formula, space group, system, method, remark, result
fourth transition state in the aqueous cleavage of the Si-N bond of SiF3-N(SiH3)2 (a cluster model of silicon nitride) by HF, -, "3 further explicit waters, etchant at 1 mol/L, associative path; at this point: Si-N breaks", ωB97M-V/SMD//B3LYP-D4, -, intrinsic atomic orbital charge on the central Si 2.07 e; intrinsic atomic orbital charge on the leaving N -1.18 e
reaction Ru(cod)(CO)2* → Ru(CO)2* + cod* on Ru(0001), -, "cod: 1,5-cyclooctadiene", harmonic transition-state theory on rev-vdW-DF2, this method missed its lab check on barriers; a much lower path may exist; DFT didn't follow the whole path; the saddle is mainly another motion than the bond's breaking, "log10 of the forward rate constant in s⁻¹ (200 °C) -4.8; log10 of the forward rate constant in s⁻¹ (300 °C) -1.4; log10 of the forward rate constant in s⁻¹ (400 °C) 1.0; log10 of the backward rate constant in s⁻¹ (300 °C, per site at unit coverages) -2.9"
gas-phase reaction NbH5 + NH3 → NbH4(NH2) + H2, -, -, r2SCAN-D4//PBE0-D3(BJ), not checked against measurements, reaction enthalpy at 298 K -148.9 kJ/mol
"AlN(10-10), with one NH2 on each top Al and one H on each top N", -, "surface N atom (bonded to 2 H and Al, and to Al of the adsorbate; donating 2 H bonds to N; level with the adsorbate-free surface's top heavy atom; one of 2 alike) beside the adsorbed product of the step N-H* + AlBr3 → N-AlBr2* + HBr, coverage 1.08 per nm²", r2SCAN ΔSCF on r2SCAN+rVV10 geometries, "its lab check passed, but had no case like this; the product may have lower forms", "core-level N 1s binding energy (from the vacuum level of the adsorbate-free surface, calibrated to one measured line) 402.36 eV; core-level N 1s binding-energy shift (relative to the substrate's own line) 1.50 eV; initial-state part of the N 1s shift (relative to the substrate's own line) 0.60 eV; final-state (screening) part of the N 1s shift (relative to the substrate's own line) 0.90 eV"
α-Si3N4, "P31c, No. 159", "rhenium substituting for silicon, substitutional on Wyckoff letter c (multiplicity 6), nitrogen coordination number 4, mean neighbour distance 1.74 Å", r²SCAN, this charge state isn't settled, Bader charge of the Re atom (defect charge -3) 0.77 e; Bader charge of the Re atom (defect charge -4) 0.32 e
surface reaction Al(CH3CH(CH2)CH3)2F(ads) → Al(CH3CH(CH2)CH3)F(ads) + CH3CH(CH2)CH3(ads) on Al3Ta(110) with Al termination, -, -, rev-vdW-DF2, -, Al-C distance in the transition state (breaking bond) 3.59 Å; magnitude of the transition state's imaginary frequency (rigid slab) 138 cm-1; net Bader charge on the adsorbate in the transition state -1.16 e; zero-point correction to the forward barrier -0.04 eV
gaseous Al(acac)2, -, name: bis(acetylacetonato)aluminium, ωB97M-V without VV10//ωB97X-D3(BJ), -, dipole moment 6.43 D
Nd-doped wurtzite AlN with Nd on 16.7% of cation sites, -, "fully relaxed, single Al40Nd8N48 SQS", r2SCAN+rVV10, not checked against measurements, lattice constant a 3.237 Å; lattice constant c 5.155 Å
TaSi2, "P6222, No. 180", off-center N on the Si site, GGA-PBEsol, not checked against measurements, "formation energy relative to that of N's most stable site (extreme Ta-rich limit, where a native defect costs no energy) 0.00 eV; formation energy relative to that of N's most stable site (extreme Si-rich limit, where a native defect costs no energy) 2.65 eV; formation energy relative to that of N's most stable site (chemical potentials midway between their two extremes) 0.74 eV"
wurtzite BeO, "P63mc, No. 186", phosphorus substituting for oxygen, G0W0 from r2SCAN + r2SCAN relaxation energies, the host's gap may be too narrow; not converged with the cell's size; not checked against measurements, transition level above valence band (0/-1) 5.31 eV
"borophosphosilicate glass (Si28B6P4O75, B:P:Si = 3:2:14)", -, "reaction Si-O + NH3 → Si-NH2 + H-O of one molecule with one Si-O bond, at one 1.63 Å bond picked for a low transition state, with the attacked Si bonded to 4 O, and the leaving O to 1 P and 1 Si at an angle of 151° to the bond, at the transition state", r2SCAN+rVV10, the glass is a bond-switching model, Bader charge of the attacked Si 3.24 e; Bader charge of the leaving O -1.52 e; Bader charge of the molecule's N -1.49 e; Bader charge of the transferred H 0.57 e
a-InGaZnO4 (cooling rate 3 K/ps), -, "In atom (neighbours O at 2.08, 2.11, 2.21, 2.25, 2.42 and 2.46 Å; nearest metal Ga at 3.18 Å; 5.35 Å from the defect) at an O vacancy (charge +1; the missing O was bonded to 2 In, 1 Ga and 1 Zn; nearest metals Zn at 1.8 Å, In at 2.0 Å, Ga at 2.1 Å, In at 3.1 Å and Ga at 3.6 Å)", r²SCAN, a learned potential made the glass; it may ionize in a larger cell; this form is never the stable one in HSE06, net s spin on the atom (in its PAW sphere) 0.004 electrons; net p spin on the atom (in its PAW sphere) 0.001 electrons; net d spin on the atom (in its PAW sphere) 0.000 electrons